Computed values

Calculations on the first intermediate in the aqueous cleavage of the Ge-Si bond of Ge(OH)2-Si on an edge of a ten-atom cage cut from silicon and capped with H, as on a (100) face, with Si elsewhere (a cluster model of SiGe) by HF2⁻ (3 further explicit waters, etchant at 1 mol/L, associative path; at this point: adduct) with ωB97M-V/SMD//B3LYP-D4 yield a Ge–Si(leaving group) Wiberg bond index of 0.92, an IAO charge on the central Ge atom of 0.93 e, an IAO-derived partial atomic charge on the Si being displaced of 0.04 e and a new-bond Ge–F Wiberg index of 0.29.
Calculations on the antipolar Pbca phase of ZrO2 (epitaxially strained to the (101) plane of the polar phase at -3% biaxial strain, in its own lowest-energy orientation) with r2SCAN+rVV10 yield a CN_eff(Zr) of 6.8, an average bond length of Zr of 2.129 Å, a CN_eff(O) of 3.4 and an average bond length of O of 2.127 Å.
Calculations on the band of the antisymmetric Si-Cl stretch of Cl bonded to Si (2 modes per cell) at the reacting site after the step O-SiMe3* + SiCl4 → O-SiCl3* + SiMe3Cl (earlier: SiMe3(NMe2) binds at O-H and loses NMe2 as HNMe2) on α-cristobalite SiO2(101) with 4.9 single silanols per nm² (1.6 nm² cell) with rev-vdW-DF2 (remark: such values missed their lab check in r2SCAN+rVV10; the product may have lower forms) yield an intensity-weighted ⟨ν̃_harm⟩ of 588 1/cm.
With optB88-vdW//rev-vdW-DF2, we obtain for Al(dmap)(CH3)(ads) → Al(CH3)(ads) + dmap(ads) on Al-terminated NiAl(100) (dmap: 1-dimethylamino-2-propoxide) (remark: the same calculation in rev-vdW-DF2 missed its lab check; the barrier may be far too high, as the path may not begin at the reactant's lowest pose; DFT didn't follow the whole path) an E_a from the adsorbed reactant of 0.53 eV.
Calculations on nitrogen vacancy near the Si3N4/Si(111) interface (3-coordinated site (all Si) in amorphous Si3N4, 5.4 Å away from interface 1) with DFT-r2SCAN (remark: one site in one model; one charge is only metastable; the same calculation in HSE06 missed its lab check) yield a defect level (+1/0) above E_V of silicon of 1.01 eV.
With rev-vdW-DF2, we obtain for CH3CH(CH3)NC(CH3)NC(CH3)CH3 adsorbed on Al/Cu-terminated θ-CuAl2(101) a d_min(C–Al), adsorbate C to surface Al of 2.07 Å, a d_min(N–Al), adsorbate N to surface Al of 1.96 Å, a d_min(N–Cu), adsorbate N to surface Cu of 2.11 Å, a longest carbon-carbon bond length in the adsorbate of 1.53 Å and a longest C–N bond in the adsorbed species of 1.52 Å.
With B3LYP-D4/C-PCM, we obtain for the first intermediate in the aqueous cleavage of the Si-Si bond of SiF2-Si on an edge of a ten-atom cage cut from silicon and capped with H, as on a (100) face (a cluster model of silicon) by HF2⁻ with NH4⁺ (3 further explicit waters, etchant at 1 mol/L, its parts already together, associative path; at this point: adduct) a Si–Si distance to the leaving group of 2.354 Å.
With PBE0-D3(BJ)/SMD//B3LYP-D4, we obtain for the aqueous scission of the silicon–nitrogen bond in SiF3-NHCH3 (a molecular model for SiCN) by HF in the presence of H3O⁺ (associative reaction path, 1 M etchant as a preformed complex, 3 added explicit waters) (remark: this method missed its lab check) a Gibbs free energy of the reactant complex relative to the separated reactants at 25 °C of 35.2 kJ mol⁻¹, a free-energy difference at 25 °C (first intermediate, an adduct, minus separated reactants) of -25.2 kJ mol⁻¹, a free energy of intermediate 2 (an adduct) with respect to the isolated reactants at 25 °C of -63.5 kJ mol⁻¹, a G_rel of the 3rd TS (Si–N bond scission with H transfer, T = 25 °C, zero at isolated reactants) of 11.5 kJ mol⁻¹ and a ΔG_PC relative to isolated reactants (T = 25 °C) of -105.7 kJ mol⁻¹.
With rev-vdW-DF2 with HSE06 band edges, we obtain for O incorporated on the Te sublattice in rhombohedral GeTe (chemical potentials referenced to the elemental phases) (remark: not checked against measurements) a favoured charge state with the Fermi energy at the middle of the band gap of -3 e.
With rev-vdW-DF2 with HSE06 band edges, we obtain for Sb on Se's site in rhombohedral Bi2Se3 (space group R-3m) (on the 6c site with 3 Bi neighbours at a mean 2.85 Å, with the pure elements as reservoirs) (remark: not checked against measurements) a formation energy for E_F in the middle of the band gap of 1.23 eV and a favoured charge state with the Fermi energy at the middle of the band gap of -1 e.
Calculations on Ni (space group Fm-3m) (sheared along [110] on (001), cell otherwise free to relax) with DFT-PBEsol (remark: past the first instability in PBEsol) yield a d_min(Ni–Ni) at peak stress (neighbor pairs of the unstrained lattice) of 2.36 Å and a longest Ni–Ni bond length at peak stress (bonds as defined in the unstrained crystal) of 2.71 Å.
Calculations on the decomposition of surface-bound CH2NH2 to surface-bound CHNH2 and hydrogen adatom on Pt(111) with rev-vdW-DF2 (remark: this method missed its lab check) yield an E_a from the adsorbed reactant of 0.82 eV.